Computed values

r²SCAN+rVV10 predicts that Pb2SnGeS4 in Pm (remark: doubtful: it includes the strain energy of another functional's geometry) has an energy of formation of -0.59 eV/atom.
GGA-PBEsol gives a neutral missing nitrogen atom (V_{N}) (site 1 of 5) in In2Ga3N5 in #160 (supercell size: 30 atoms, reference: pure elements) a defect formation energy of 1.18 eV.
LDA gives MgSnSTe in R3m a lattice constant a of 4.060 Å, a lattice constant c of 20.19 Å, a density of 5.231 g/cm³, a mean distance to the nearest neighbour of 2.794 Å and a shortest distance between two atoms of 2.600 Å.
PBE+D3 gives Al3In2P3Sb2 in #8 (remark: doubtful: it includes the strain energy of another functional's geometry) an energy of formation of -0.29 eV/atom.
PET-MAD-S 1.6+D3(BJ) (machine-learned potential) gives S substituting for Se (3-fold site) in laitakarite (Bi4Se3) in R-3m (1 in 12) a substitution energy of -0.02 eV.
r²SCAN+D4 predicts that a sheet of In4TeSeS2 in Cm (2 layers) has a calculated band gap of 1.53 eV.
PET-OMat-S (machine-learned potential) gives a neutral missing arsenic atom (V_{As}) in In2AsP in #115 (supercell size: 32 atoms, reference: pure elements) a defect formation energy of 2.15 eV.
HSE gives the (0001) surface plane of WSn2 in #180 (t_film = 10.0 Å) a work function of 4.09 eV.